Simulation summary

HfZrO4 (Pc), silver substituting for hafnium (AgHf), polar orthorhombic phase, Hf and Zr in alternate (001) planes, charge -3
functional: DFT (r2SCAN)
Bader charge on a single O atom at 2.2 Å from the defect centre: -1.25 e
average net Bader charge of 2 oxygen atoms at a distance of 2.3 Å from the defect centre: -1.27 e
average net Bader charge of 3 oxygen atoms at a distance of 2.5 Å from the defect centre: -1.29 e
Bader charge on a single O atom at 2.6 Å from the defect centre: -1.29 e
Bader charge on a single O atom at 3.2 Å from the defect centre: -1.33 e
average net Bader charge of 2 zirconium atoms at a distance of 3.4 Å from the defect centre: 2.65 e

dried amorphous SiO2, with strained, exposed Si and 1.4 free OH per nm², O atom (in C2F3O2; bonded to C) of reacted CF3COOH (split into C2F3O2 (on Si) and H (on O)), coverage 0.69 per nm²
functional: r²SCAN on r²SCAN+rVV10 geometries
remark: one small patch, and a learned potential made the glass; the surface is metastable, as it has a lower form; other products may be lower
ground-state q_Bader(O): -1.15 e
Bader charge of O with the core hole (hole charge included): -0.64 e
change in adsorbate Bader electron population from the ground state to the core-hole state (overestimates electron transfer): 0.09